Computed values

AM05 run on Rb2MnSe2 (Ibam), +2.4% biaxial strain in the (100) plane finished: theoretical energy band gap = 1.21 eV
DFT-r2SCAN run on Sn2SeTe (P4/mmm), at 1.5 GPa finished: unit-cell parameter a = 4.348 Å, unit-cell parameter c = 6.149 Å, density = 6.341 g cm⁻³, average nearest-neighbor distance ⟨dNN⟩ = 3.075 Å, average distance from the Sn site to its 6 nearest neighbors = 3.075 Å
MACE-MPA-0 (machine-learned potential) run on tetragonal ZrNbO4 (P-4m2, no. 115) finished: lowest zone-centre optic mode frequency (negative when imaginary) = 39.54 cm⁻¹
DFT-PBE run on 2H-silicon carbide (P63mc, no. 186), +0.75% equibiaxial strain in (0001) finished: lowest zone-centre optic mode frequency (negative when imaginary) = 255.7 cm⁻¹
DFT-PBEsol run on RuMn3Te8 (R-3) finished: V/N = 21.2 Å^3/atom
DFT-PBE run on Al2BN3, sheet finished: electron affinity (EA) = 2.10 eV
DFT-PBE run on orthorhombic Ta3Al5 (Pmmm, no. 47) finished: unit-cell parameter a = 3.876 Å, b-axis lattice constant = 4.077 Å, unit-cell parameter c = 8.310 Å, density = 8.569 g cm⁻³, average nearest-neighbor distance ⟨dNN⟩ = 2.775 Å, shortest center-to-vertex distance in the Ta coordination polyhedron = 2.738 Å
PBE+D2 run on indium monotelluride, two-dimensional (2D) nanosheet finished: electron affinity (EA) = 3.79 eV